With r²SCAN, we obtain for Mg2Sn2GeO8 (C2/m) a mean distance from the Mg site to its 4 nearest neighbours of 1.951 Å.
With GGA-PBE, we obtain for monoclinic Mg₂Zn₂S₃Se (Pm, No. 6) a mean distance from the Mg site to its 4 nearest neighbours of 2.475 Å.
With r²SCAN+rVV10, we obtain for monoclinic Mg₃GeO₄ (Cm, No. 8) a mean distance from the Mg site to its 4 nearest neighbours of 2.077 Å.
With GGA-PBEsol, we obtain for Mg5HgSTe5 (Cm) a mean distance from the Mg site to its 4 nearest neighbours of 2.730 Å.